When the etch step (*O)3SiF + ClF3(g) → (*O)2SiF2 + *OClF2 (ClF3 breaking the Si-O back bond) on (101) surface of α-cristobalite SiO2 with 4.9 fluorine atoms per square nanometer (supercell cross-section 1.63 nm²) is calculated with RPBE//r2SCAN+rVV10 (remark: not checked against measurements), the adsorption energy before reaction (negative if bound) is 0.20 eV.
We ran r2SCAN+rVV10 on the reaction SiH4(g) + Cl* → SiH3* + HCl(g) (exchange with a surface group; the two bonds swap partners) at a surface Si atom on Cl-passivated Si(001)-(2×1) (periodic surface cell, 2.36 nm²) (remark: not checked against measurements) and found that its adsorption energy before reaction (negative if bound) is -0.10 eV.